Computed values

Calculations on a freestanding sheet of MnPSe3 (manganese selenophosphate) (space group No. 148) (thickness of 2 layers) with DFT-LDA (remark: not the ground state) yield a work function of 4.9 eV.

With PBE+D3(BJ), we obtain for the (100) surface of LaLuS3 (space group P21/m) (13.7 Å film) (remark: doubtful: it includes the strain energy of another functional's geometry) a specific surface energy of 0.9 J m⁻².

With DFT (PBEsol), we obtain for the (11-20) surface of WMoC (space group P3m1) (6.1 Å film) an average nearest-neighbor distance of 2.062 angstrom, a film thickness measured between the outermost atomic centers of 4.755 angstrom and a shortest interatomic distance of 2.019 angstrom.

Calculations on HfZrBr4Cl4 (space group P2) with DFT-LDA (remark: doubtful: it includes the strain energy of another functional's geometry) yield a mixing energy relative to HfZrCl8 and HfZrBr8 in the P2 structure of -6.846 meV per atom.